With transition-state theory on HSE06-D3(BJ)//r2SCAN+rVV10, we obtain for the reaction MoO2Cl2 → MoO2Cl2* (in which the surface's O-Si bond parts) at a full inhibitor layer of aniline (bound by aniline → C6H6N* + H*; 1.4 per nm²) on dried amorphous SiO2, with strained, exposed Si and 1.4 free OH per nm² (1.45 nm² cell, gas at 10 Pa) (remark: not checked against measurements; one patch of a glass that a learned potential made; the slab has a lower form; with estimated vibrations) a Arrhenius activation energy of the reaction from the adsorbed state (400 °C) of 0.90 eV, a log10 of the rate constant of the reaction from the adsorbed state in s⁻¹ (400 °C) of 6.5, a log10 of the reverse rate constant in s⁻¹ (400 °C) of 3.6 and a log10 of the forward rate per site in s⁻¹, ignoring the reverse reaction (400 °C) of -2.1.